Simulation summary

DFT-PBEsol gives a sheet of Ni2AsI (remark: doubtful) a work function of 5.18 eV.
optB88-vdW predicts that a two-dimensional crystal of TaBiSe₄ (in-plane uniaxial ε = +1%, ⊥ shortest lattice translation) has a work function of 5.73 eV.
DFT-PBE gives a two-dimensional crystal of ordered Hf₀.₅Ti₀.₅Se₂ (uniaxial ε = +2% along the shortest lattice translation) a work function of 5.31 eV.
DFT-PBEsol predicts that a sheet of WS2 (+0.75% uniaxial strain in its plane, at right angles to a shortest lattice vector) (remark: doubtful) has a work function of 5.70 eV.